amorphous SiO2 with 4.1 OH per nm², etch step (*O)3Si(OH) + HF(g) + MeOH(g) → (*O)3SiF + CH3OH(g) + H2O(g) (HF replacing OH, with MeOH as the proton's relay), at a site where one Si atom starts bonded to O at 1.59, O at 1.61, O at 1.64, O at 1.65 Å, 1.45 nm² cell
functional: rev-vdW-DF2//r²SCAN+rVV10
remark: not checked against measurements; a better way to the gas may need less; one patch of a glass that a learned potential made; one site of one small amorphous model; the surface is metastable, as it has a lower form
combined desorption energy of the two gas-phase products: 0.78 eV